DFT results

Cd8Te7S (F-43m) was studied in hybrid DFT (HSE06), where its theoretical band gap with spin-orbit coupling equals 1.02 eV.
Within hybrid DFT (HSE06), SrO2 (Immm) is found to have a theoretical band gap with spin-orbit coupling of 4.25 eV.